Computed values

a regular Si-Si bond with added 2 F near the interface of SiO2 on Si(001) (model 2) (distance from interface 1 into the Si: 1.9 Å) was studied in HSE06 (remark: one site in one model), where its net spin moment (charge state +2) equals 0.00 μB.
An In atom (neighbours O at 2.12, 2.16, 2.17 and 2.26 Å; nearest metal In at 3.16 Å; 1.87 Å from the defect) with the most spin in its sphere at an O vacancy (charge +1; the missing O was bonded to 2 In and 1 Ga; nearest metals In at 1.9 Å, Ga at 2.2 Å, In at 2.2 Å, Zn at 3.8 Å and In at 3.9 Å) in amorphous In-Ga-Zn oxide (In:Ga:Zn = 2:1:1) was studied in HSE06 on r²SCAN geometries (remark: not checked against measurements; a learned potential made the glass; this method's Ga and In couplings were 30 to 70% too small in two measured radicals; the isotropic part lacks core polarization; this form is never the stable one in HSE06), where its isotropic ¹¹⁵In hyperfine coupling equals 3753 MHz, its principal ¹¹⁵In hyperfine value (smallest in size) equals 3646 MHz, its principal ¹¹⁵In hyperfine value (middle in size) equals 3652 MHz and its principal ¹¹⁵In hyperfine value (largest in size) equals 3960 MHz.
Measurements on GaAs (F-43m) find a defect level above the valence band of 0.6 eV (for Ti, donor, Ti3+/Ti4+, Ga site, capacitance spectroscopy), a defect level below the conduction band of 1 eV (for Ti, donor, substitutional, DLTS and capacitance transient) and a defect level above the valence band of 1.29 eV (for Ti, acceptor (-/0), substitutional on cation site). Within HSE06, Ti incorporated on the Ga sublattice in zinc-blende GaAs in F4̄3m (remark: spin-orbit coupling matters here, and is left out; less sure for a partly filled d or f shell; this method missed its lab check) is found to have a transition level above valence band (+1/0) of 0.27 eV, a transition level below conduction band (+1/0) of 1.09 eV, a transition level above valence band (0/-1) of 1.20 eV and a transition level below conduction band (0/-1) of 0.15 eV.
Tetrakis(dimethylamido)hafnium adsorbed on a full inhibitor layer of bis(dimethylamino)dimethylsilane (bound by SiMe2(NMe2)2 → SiC6H17N2* + ½ H2; 2.0 per nm²), less one molecule per cell, on bare Mo(110) surface (surface cell area 1.54 nm²) was studied in rev-vdW-DF2//r²SCAN+rVV10 (remark: not checked against measurements; the inhibitors move aside, over an unknown barrier), where its molecular adsorption energy (negative if bound) equals -1.05 eV.
Within scalar-relativistic r²SCAN, an isolated pair of neutral V and Tl atoms (lowest electronic state found, spin-unrestricted) is found to have an expectation value of S² (0.7 Å apart) of 2.02, an expectation value of S² (0.8 Å apart) of 2.02, an expectation value of S² (0.9 Å apart) of 2.01, an expectation value of S² (1 Å apart) of 2.02, an expectation value of S² (1.1 Å apart) of 6.01 and an expectation value of S² (1.2 Å apart) of 6.01.
t-phase (P42/nmc) ZrO₂ with an uncompensated O-vacancy concentration of 1.56% of O sites (lattice-matched to the (111) plane of the polar phase at -2% biaxial strain, in its own lowest-energy orientation, Zr₃₂O₆₃ supercell) was studied in PBEsol (remark: not checked against measurements), where its mean optical permittivity equals 5.81.
a shorted capacitor of tetragonal (P4mm) PbZr0.5Ti0.5O3 (001) between Pt(001) electrodes (17 cation planes thick, ending in (Zr,Ti)O2, ordered alloy, fcc Pt strained to fit the film, abrupt single-domain model) was studied in r²SCAN+rVV10 (remark: not checked against measurements), where its lower principal strain of the electrode to fit the film (positive if tensile) equals 1.3 % and its higher principal strain of the electrode to fit the film (positive if tensile) equals 1.3 %.
H interstitial in 4:1:1 (In:Ga:Zn) amorphous In-Ga-Zn oxide (mean across samples) was studied in r²SCAN + transition-state theory (remark: a learned potential made the glass; the activation energy is too high, to judge by measurements), where its log10 of the defect's diffusivity in cm²/s (at 100 °C, Fermi level at the conduction band minimum, with trapping at charge -1) equals -18.6, its log10 of the defect's diffusivity in cm²/s (at 200 °C, Fermi level at the conduction band minimum, with trapping at charge -1) equals -15.0, its log10 of the defect's diffusivity in cm²/s (at 300 °C, Fermi level at the conduction band minimum, with trapping at charge -1) equals -12.7 and its log10 of the defect's diffusivity in cm²/s (at 400 °C, Fermi level at the conduction band minimum, with trapping at charge -1) equals -11.0.